DFT results

compound, space group, case, functional, result
HfTa3C4 (hafnium tantalum carbide), #166, "ε_biaxial = +3%, strain plane (111)", DFT-PBE, length of lattice vector a 6.574 Å; cell parameter along the c axis 7.664 Å
Sn2S3Se, #44, "N atom occupying a S lattice site (site 3 of 3), substituted fraction x = 1/12", DFT-r2SCAN, length of lattice vector a 7.373 Å; b-axis length 7.529 Å; cell parameter along the c axis 10.45 Å; average bond length at the dopant site (3 nearest neighbors) 2.201 Å; per-atom volume change ΔV/V_0 -1.557 %